DFT results

When Zn₂PtNi (No. 123) is calculated with r2SCAN, the magnetic moment is 0.0 μB/atom.
We ran r2SCAN+U on Ni₄CuO₈ (No. 12) and found that its magnetic moment is 0.1 μB/atom.
When Al₈Mn₄Mg (No. 139) is calculated with r2SCAN (remark: the magnetic order is undecided), the magnetic moment is 0.0 μB/atom.
When Au₂K₂P₂Se₆ (No. 12) is calculated with optB86b-vdW, the magnetic moment is 0.0 μB/atom.
When NaPtSb (P213) is calculated with r2SCAN, the magnetic moment is 0.0 μB/atom.
We ran rev-vdW-DF2 on AcCl2F (P63/mmc) and found that its magnetic moment is 0.0 μB/atom.
When Li3NiMn2O6 (C2) is calculated with r2SCAN+U, the magnetic moment is 0.0 μB/atom.
When PdNiScSi₃ (No. 139) is calculated with r2SCAN, the magnetic moment is 0.0 μB/atom.
When SnCsBr₃ (No. 2) is calculated with r2SCAN, the magnetic moment is 0.0 μB/atom.
We ran r2SCAN+rVV10 on NaIO₃ (No. 7) and found that its magnetic moment is 0.0 μB/atom.
When LiBO₂ (No. 29) is calculated with r2SCAN, the magnetic moment is 0.0 μB/atom.
When SnGe4Te5 (Cm) is calculated with r2SCAN+rVV10, the magnetic moment is 0.0 μB/atom.
When Li₂GeTcO₅ (No. 129) is calculated with r2SCAN+rVV10, the magnetic moment is 0.0 μB/atom.
When γ-ZrH is calculated with PBE, the magnetic moment is 0.0 μB/atom.
We ran r2SCAN on Ga₂Rh₅Ge (No. 55) and found that its magnetic moment is 0.0 μB/atom.
We ran PBE on Al₂GaOs (No. 136) and found that its magnetic moment is 0.0 μB/atom.